{"formula": "(101) surface of α-cristobalite SiO2 with a single-silanol density of 4.9 nm⁻²", "case": "surface O atom (bonded to Si, and to Mo of the adsorbate; 0.3 Å below the adsorbate-free surface's top heavy atom) beside the adsorbed product of the step O-Mo(NMe2)3* → O-MoH(NMe2)2* + MeN=CH2 (earlier: Mo(NMe2)4 binds at O-H and loses NMe2 as HNMe2), coverage 0.61 × 10¹⁴ cm⁻²", "xc": "r2SCAN on r2SCAN+rVV10 geometries", "remark": "not fully relaxed in its magnetic state; the product may have lower forms", "Bader charge of O (ground state) [e]": -1.42, "Bader charge of O (with the core hole, counting its charge) [e]": -0.84}